Calculated properties

harmonic transition-state theory on optB88-vdW//rev-vdW-DF2 predicts that the reaction Hf(NH3)Cp2Cl* → Hf(NH2)Cp2Cl* + H* on Hf/N-terminated HfN(100) (remark: the same calculation in rev-vdW-DF2 missed its lab check on barriers) has a log10 of the rate constant of the forward reaction in s⁻¹ at 200 °C of 4.8, a log10 of the rate constant of the forward reaction in s⁻¹ at 300 °C of 6.3, a log10 of the rate constant of the forward reaction in s⁻¹ at 400 °C of 7.3 and a log10 of the reverse rate coefficient in s⁻¹ per surface site at 300 °C, for unit coverages of the reacting species of -17.1.

HSE06 ΔSCF on r2SCAN+rVV10 geometries predicts that a C atom (in a molecule with no bond to the surface; bonded to H, C and 2 Co) of intact adsorbed dicobalt hexacarbonyl tert-butylacetylene on OH-terminated α-cristobalite SiO2(101) bearing 4.9 single Si–OH groups per square nanometer (0.61 nm⁻² coverage) (remark: not checked against measurements) has a core-level C 1s binding-energy shift (relative to C bonded to H, C and 2 Co in gaseous CCTBA) of -0.47 eV.

optB86b-vdW on r2SCAN geometries predicts that Zn diffusion by exchange with a vacancy in hexagonal MoP (molybdenum monophosphide) in P-6m2 (P sublattice, paired with V_P, rich limits at the elemental references or the onset of spontaneous vacancy formation, other compounds not considered) (remark: the same calculation in r2SCAN missed its lab check; diffusion in real samples may be far faster) has an activation energy of diffusion with equilibrium vacancies, Mo-rich of 3.69 eV and an activation energy of diffusion with equilibrium vacancies, P-rich of 5.06 eV.

harmonic transition-state theory on RPBE//rev-vdW-DF2 gives the reaction HCOOH* → HCO* + OH* on Ir(111) precovered with 3.1 acac per nm² (1.61 nm² cell, acac: acetylacetonate) (remark: the layer rearranges into a lower form than its reference; the layer has a lower arrangement that the search missed; counts from the reactant's rearranged layer; the top may be too high, as its layer is in a higher form than the reactant's; the search may have missed a lower arrangement of the layer) a log10 of the rate constant of the forward reaction in s⁻¹ at 200 °C of -13.5, a log10 of the rate constant of the forward reaction in s⁻¹ at 300 °C of -9.3 and a log10 of the rate constant of the forward reaction in s⁻¹ at 400 °C of -6.3.

HISS gives Bi on Al's site in rhombohedral LaAlO3 in R-3c (net spin 1 μB at charge +1 and 0 μB at charge 0) (remark: one charge is never the lowest (negative U); such values missed their lab check) a vertical emission energy for radiative capture of an electron by the defect in charge state +1 of 1.40 eV, a vertical photoionization energy for electron emission from charge state 0 of 4.11 eV, a vertical PL energy, valence band hole captured by the defect at q = 0 of 2.05 eV and an optical ionization energy (vertical) for hole detrapping from charge +1 of 4.76 eV.

DD-r2SCAN gives a pair made of substitutional Sc on the Al site and substitutional B on the Al site (ScAl–BAl) in AlN (aluminium nitride) (most stable configuration of each charge state) (remark: not checked against measurements) a relaxation volume for q = +1, EF at the VBM of 2.8 Å³, a relaxation volume in charge state +1 with the Fermi level at the conduction band minimum of 9.8 Å³, a dE_f/dε_∥ ((001) biaxial strain, tension positive, charge state +1, EF = E_VBM) of -18 meV/%, a rate of change of the formation energy with uniaxial-stress tensile strain along [100], q = +1, Fermi energy at the valence band edge, lowest value over orientations of -43 meV/% and a max. dE_f/dε over orientations (uniaxial stress ∥ [100], tensile ε > 0, q = +1, EF = E_VBM) of 67 meV/%.

HSE gives a pair made of interstitial Li and substitutional Fe on the Ga site (Li_i–Fe_Ga) in monoclinic gallia (charge +1, spin 5/2, on the Ga site with 6 O at a mean 2.00 Å, about C1 symmetry, nucleus: O with 2 Ga at 1.84 Å and 1 Fe at 1.95 Å, 1.95 Å from the atom with the most spin) an isotropic part of the ¹⁷O hyperfine tensor of -15.8 MHz, an A_dip(¹⁷O) (A∥ = A_iso + 2A_dip) of -1.89 MHz, an eQV_zz/h at the ¹⁷O nucleus of 5.91 MHz, a nuclear quadrupole coupling asymmetry η of 0.14, a net spin within the atom's Voronoi cell of 0.114 electrons and a s contribution to the site's PAW-sphere spin magnetisation of 0.009 electrons.

rev-vdW-DF2 on r2SCAN+rVV10 geometries predicts that one CO2 molecule in Si30B8O72 model of borosilicate glass with four B for every 15 Si (lowest-energy interstitial site of one cell, centre 2.8 Å from the nearest pristine host atom, shortest contact with the host C···O 2.84 Å) (remark: not checked against measurements; the glass is a bond-switching model) has an E(host + dissolved gas) − E(host) − E(free gas) of -0.43 eV.

LAK on r2SCAN geometries predicts that a Ga atom (bonded to 4 O; 3.57 Å from the defect) at an O vacancy holding one H (charge -1; as H on metal; the missing O was bonded to 3 In; nearest metals In at 1.7 Å, In at 1.8 Å, In at 2.2 Å, Zn at 3.1 Å and In at 3.2 Å) in am-InGaZnO4 (remark: such values missed their lab check; a learned potential made the glass; it may ionize in a larger cell; metals trap two of the electrons, and in HSE06 such forms are almost never as stable as charge +1) has a NQCC C_Q for Ga-71 of -16.2 MHz.

PBEsol on HSE06 geometries gives Ge on Al's site next to Zr on Al's site in alpha-Al2O3 in R-3c (charge +1, spin 1/2, about C3 symmetry, nucleus: Zr with 6 O at 2.04 to 2.08 Å, part of the defect, 2.74 Å from the atom with the most spin) (remark: this charge is never the stable one) a ⁹¹Zr quadrupole coupling constant CQ of -21.7 MHz and a net spin within the atom's Voronoi cell of 0.059 electrons.

r²SCAN gives an O atom (bonded to 1 In and 2 Ga; 3.82 Å from the defect) at an O vacancy holding one H (charge +1; as H on metal; the missing O was bonded to 1 In and 2 Ga; nearest metals Ga at 1.6 Å, Ga at 2.0 Å, In at 2.5 Å, Ga at 3.3 Å and Ga at 3.6 Å) in amorphous InGaO_x (In/Ga = 1/5) (remark: not checked against measurements; a learned potential made the glass; without the cell's charged background, about 0.2 eV higher per unit of positive charge; with the core hole its sign may differ) an O 1s XPS binding energy shift (initial-state approximation) referenced to the mean of all O sites in the defect-free film of -0.43 eV and an initial-state O 1s core-level binding energy shift relative to the same atom in the defect-free structure of 0.03 eV.

r2SCAN+rVV10 gives the reaction CoCp(CO)2 → Co(C5H5)(CO)* + CO* (dissociative adsorption) on clean platinum (111) surface (slab model with a 1.07 nm² lateral cell) (remark: this method missed its lab check on barriers; a structure isn't fully relaxed; its electronic state is in doubt) an activation energy with respect to the adsorbed reactant of 0.27 eV and a transition-state energy relative to the separated reactants of -2.89 eV.

DD-r2SCAN gives a pair made of a vacant C site and substitutional B on the C site (VC–BC) in 4H-carborundum (kk configuration on C sites, total magnetic moment 1 μ_B for q = 0 and 0 μ_B for q = -1) (remark: a lower electronic state was found; such values missed their lab check) a Franck–Condon relaxation energy in charge state 0 after a vertical transition from charge state -1 of 0.72 eV, a Huang-Rhys parameter for charge state 0, from the relaxed geometry of charge state -1 of 17, an energy of the effective phonon mode at charge 0, 1D configuration coordinate for the 0/-1 transition of 38 meV, a Franck–Condon relaxation energy in charge state -1 after a vertical transition from charge state 0 of 0.71 eV, a Huang-Rhys parameter for charge state -1, from the relaxed geometry of charge state 0 of 16 and an energy of the effective phonon mode at charge -1, 1D configuration coordinate for the 0/-1 transition of 41 meV.

r2SCAN + transition-state theory with a kT/h prefactor predicts that near-interfacial nitrogen vacancy in the Al2SiO5/GaN(0001) system (6.2 Å into the GaN from interface 2, the N face, (000-1), of GaN against Al2SiO5, total charge +2, reaction: H in the N vacancy → the vacancy + H on a nearby anion) (remark: one path at one site in one model; not checked against measurements) has a common logarithm of the forward rate coefficient in s⁻¹, with zero-point correction, at 125 °C of -15.7 and a common logarithm of the forward rate coefficient in s⁻¹, with zero-point correction, at 400 °C of -3.8.

GGA-PBEsol predicts that non-polar orthorhombic (Pbcn) HfO2 with Y on 6.25% of the cation sites and Ta on 6.25% of the cation sites (clamped to the polar phase's (001) plane at 0% biaxial strain, in its own lowest orientation, one quasi-random Hf28Y2Ta2O64 cell) (remark: not checked against measurements) has a shortest pseudocubic lattice parameter of 5.029 Å, an intermediate axis length of the pseudocubic unit cell of 5.235 Å and a largest pseudocubic lattice parameter of 5.627 Å.

harmonic transition-state theory on r2SCAN+rVV10//rev-vdW-DF2 predicts that the surface reaction CHCHCHCHC_ads → CCHCHCHC_ads + H_ads on RuAl(110), Al/Ru termination (remark: the same calculation in rev-vdW-DF2 missed its lab check on barriers; the slab's lower magnetic state isn't used) has a log10 of the reverse rate coefficient in s⁻¹ per surface site at 300 °C, for unit coverages of the reacting species of 6.3.

PBEsol ΔSCF on r2SCAN+rVV10 geometries gives a surface Al atom (bonded to 9 Al, and to Si of the adsorbate; 0.1 Å above the adsorbate-free surface's top heavy atom) beside the adsorbed product of the step SiCl4 → SiCl3* + Cl* on bare Al(111) slab (0.91 nm⁻² coverage) (remark: its lab check passed, but had no case like this; the product may have lower forms) an Al 2p3/2 core-level binding energy relative to EF (calibrated against one experimental peak) of 72.60 eV and an Al 2p3/2 CLS relative to the substrate component of -0.04 eV.

HSE predicts that near-interface V_N, Si3N4 on the polar faces of Al0.25Ga0.75N (within amorphous Si3N4, 5.0 Å from interface 1 (Al0.25Ga0.75N (0001), metal face, against Si3N4), 3 Si neighbours at the site) (remark: one site in one model; a metastable level; the glass itself may hold the carrier; includes a wider rearrangement of the stack; the carrier is trapped on other atoms nearby; this method missed its lab check) has a vertical charge transition level above the Al0.25Ga0.75N VBM (charge +2 → +1) of 1.66 eV, a Franck-Condon shift in the final state of the +2 → +1 charge transition of 0.88 eV and a configuration coordinate displacement ΔQ for the +2/+1 transition of 1.6 amu^½ Å.

LDA predicts that polar orthorhombic (Pca21) ZrO2 with Er on 6.25% of the cation sites and compensating vacancies on 1.56% of the O sites ((001) film at -2% biaxial strain, one quasi-random Zr30Er2O63 cell, uniform polarization reversal with the polar and spacer layers swapping roles) (remark: the same calculation in r2SCAN+rVV10 missed its lab check; real films switch at far lower fields) has an intrinsic switching field from the maximum slope of the energy path, forward of 10.9 MV/cm and a theoretical intrinsic coercivity from the steepest slope of the polarization-reversal path, backward of 8.9 MV/cm.

HSE06 on r2SCAN geometries gives Sb-doped anatase TiO2 (I41/amd) with 6.25% of the Ti sites substituted (1.8×10²¹ cm⁻³) (non-SOC calculation, ordered array of neutral impurities, host at its undoped r2SCAN lattice constants) (remark: not checked against measurements) a rigid-band Fermi level above the CBM of the pristine host at the same electron density of 0.495 eV and a density of states at the Fermi energy for a rigid-band model of the pristine host with equal electron density of 7.6e+21 per eV per cm³.

r2SCAN with semicore states predicts that an O atom (bonded to 1 In and 2 Ga at 1.86 to 2.13 Å) in amorphous 1:4:1 indium-gallium-zinc oxide (sample 5, generated by quenching, no defect introduced) (remark: such values missed their lab check; a learned potential made the glass) has an electric quadrupole coupling constant C_Q of the O-17 nucleus of 5.29 MHz.

r2SCAN + T-matrix and Boltzmann transport gives interstitial Cl (Cl_i) in cubic boron monoarsenide in F-43m (q = +1, defect density 1×10²⁰ cm⁻³, without phonon-carrier scattering) (remark: this method missed its lab check on dopants that give free carriers; rough, as an atom is too loosely held to be harmonic) a κL at 200 K of 198 W/m-K, a κL at 400 K of 125 W/m-K and a κL at 600 K of 99.8 W/m-K.

r²SCAN gives interstitial N at the coincidence interface of C54 TiSi2(001) with N-terminated TiN(111) (most stable interstitial site, one solute atom per 1.38 nm², matched at 7:19 surface cells, rotated by 4.2°, TiN strained by -3.1% and -3.6%, with a the shortest axis and c the longest) (remark: not checked against measurements; an idealized interface, with no sites tried inside the TiN) a segregation energy relative to an interstitial site in bulk TiSi2 (negative = favourable) of -1.80 eV.

r²SCAN predicts that Sb interstitial migration in cubic TiC (titanium monocarbide) in Fm-3m (remark: not checked against measurements) has an Em (3D) of 4.78 eV, a dissolution energy of Sb at the rate-limiting saddle point (reference: bulk antimony) of 14.37 eV, an E_int − E_min, with E_int for the true interstitial and E_min for the lowest-energy form, on a host site of 3.60 eV and a migration barrier for purely interstitial diffusion, without occupying a host lattice site of 1.17 eV.